DFT results

| crystal | case | functional | remark | result |
|---|---|---|---|---|
| Hf–CH3NCH2 bond cleavage in adsorbed Hf(CH3NCH2), giving Hf* + CH3NCH2*, on Hf/N-terminated HfN(100) | - | optB88-vdW//rev-vdW-DF2 | this method puts whole depositions too far uphill; the program warned about an electronic state | reaction energy (each species adsorbed separately) 1.09 eV |
| 4H-carborundum | Mg_Si, 4H polytype, charge -1, spin 1/2, on the quasi-cubic site of Si, about Cs symmetry, nucleus: Si with 4 C at 1.86 to 1.89 Å, 1.86 Å from the atom with the most spin | PBEsol on HSE06 geometries | a mean over unlike nuclei or directions; the isotropic part lacks core polarization | isotropic ²⁹Si hyperfine coupling a 15.7 MHz; axial ²⁹Si hyperfine coupling b (A∥ = a + 2b) 0.10 MHz |